Simulation summary

Compound & Space group & Method & min. optical phonon freq. at Γ (imag. as negative) [cm^-1] \\
\hline
FrAgS & Cmcm, orthorhombic & PBEsol & 24.19 \\
Cs2In2As2O & C2/m, monoclinic & MACE-MPA-0 (machine-learned potential) & 45.70 \\
WRhPt3Ni & Cmcm, orthorhombic & PBEsol & 59.79 \\
ordered Sn0.4Si0.2Ge0.4 & C2/m, monoclinic & PET-OMAD-S (machine-learned potential) & 69.49 \\
TiV3 & P4/nmm & PBEsol & 39.27 \\
FePd2Cu & I4/mmm & PBEsol & 142.6 \\
ordered ZrIn0.5Al0.5 & I-4m2, tetragonal & PET-OMat-S (machine-learned potential) & 107.8 \\
Y2RuCo & Fm-3m, cubic & r2SCAN & 152.2 \\
ScCuIn & P-62m, hexagonal & MACE-MPA-0 (machine-learned potential) & 77.44 \\
NaBaHgBi & F-43m & PBEsol & 44.30 \\
AlSnO3 & P-31m, trigonal & MACE-MPA-0+D3(BJ) (machine-learned potential) & -77.79 \\
Li2RaSnSe4 & I-42m, tetragonal & PET-MAD-S 1.6 (machine-learned potential) & 52.86 \\
Ti4AuInC2 & P-6m2, hexagonal & PBEsol & 51.14 \\
TiMnRhCo & F-43m, cubic & MACE-MPA-0 (machine-learned potential) & 181.3 \\
Ti4Fe5Ga & P4/mmm, tetragonal & PBEsol & 74.37 \\
Sc2SiS & R-3m, rhombohedral & PET-OMat-S (machine-learned potential) & 183.9 \\